Computed values

Pb<sub>2</sub>GeO<sub>4</sub> in P2<sub>1</sub>/c, #14
functional: SevenNet-0 (machine-learned potential)
VRH shear modulus G: 11.64 GPa
VRH Young's modulus: 31.06 GPa
ν<sub>VRH</sub>: 0.334
polycrystalline P-wave velocity: 2.461 km/s
transverse elastic wave velocity in the polycrystal: 1.228 km/s
Θ<sub>D</sub> (elastic): 159.7 K

Sn<sub>2</sub>Pb<sub>4</sub>Se<sub>5</sub>Te in P3m1, #156
functional: PBEsol
VRH shear modulus G: 29.71 GPa
VRH Young's modulus: 74.70 GPa
second-order elastic constant C<sub>11</sub>: 89.37 GPa
second-order elastic constant C<sub>12</sub>: 24.77 GPa
second-order elastic constant C<sub>13</sub>: 39.81 GPa
second-order elastic constant C<sub>33</sub>: 73.68 GPa

GdLa<sub>3</sub>O (gadolinium lanthanum oxide) in P4/mmm, #123
functional: MACE-MPA-0 (machine-learned potential)
VRH shear modulus G: 27.40 GPa
VRH Young's modulus: 69.47 GPa
ν<sub>VRH</sub>: 0.268
polycrystalline P-wave velocity: 3.495 km/s
transverse elastic wave velocity in the polycrystal: 1.969 km/s
Θ<sub>D</sub> (elastic): 215.5 K

Pt2NiGa in P4/mmm
functional: PET-OMat-S (machine-learned potential)
VRH shear modulus G: 71.15 GPa
VRH Young's modulus: 190.4 GPa
second-order elastic constant C<sub>11</sub>: 278.1 GPa
second-order elastic constant C<sub>12</sub>: 161.9 GPa
second-order elastic constant C<sub>13</sub>: 160.3 GPa
second-order elastic constant C<sub>33</sub>: 244.9 GPa

Tl<sub>2</sub>Cu<sub>2</sub>TiSe<sub>4</sub> (thallium copper titanium selenide) in C2/m, #12
functional: SevenNet-0 (machine-learned potential)
VRH shear modulus G: 6.37 GPa
VRH Young's modulus: 17.39 GPa
ν<sub>VRH</sub>: 0.364
polycrystalline P-wave velocity: 2.033 km/s
transverse elastic wave velocity in the polycrystal: 0.941 km/s
Θ<sub>D</sub> (elastic): 110.9 K

Hf3TiBi2As2 in P3m1
functional: PET-OMAD-S (machine-learned potential)
VRH shear modulus G: 55.33 GPa
VRH Young's modulus: 141.5 GPa
second-order elastic constant C<sub>11</sub>: 151.9 GPa
second-order elastic constant C<sub>12</sub>: 68.73 GPa
second-order elastic constant C<sub>13</sub>: 90.14 GPa
second-order elastic constant C<sub>33</sub>: 161.4 GPa

CaSrSTe in R3m
functional: PET-MAD-S 1.6+D3(BJ) (machine-learned potential)
VRH shear modulus G: 29.65 GPa
VRH Young's modulus: 73.54 GPa
second-order elastic constant C<sub>11</sub>: 81.68 GPa
second-order elastic constant C<sub>12</sub>: 25.40 GPa
second-order elastic constant C<sub>13</sub>: 33.06 GPa
second-order elastic constant C<sub>33</sub>: 78.12 GPa

VPdN<sub>2</sub> (vanadium palladium nitride) in I-42d, #122
functional: PET-OMat-S (machine-learned potential)
VRH shear modulus G: 23.55 GPa
VRH Young's modulus: 67.60 GPa
second-order elastic constant C<sub>11</sub>: 200.2 GPa
second-order elastic constant C<sub>12</sub>: 167.8 GPa
second-order elastic constant C<sub>13</sub>: 150.8 GPa
second-order elastic constant C<sub>33</sub>: 220.5 GPa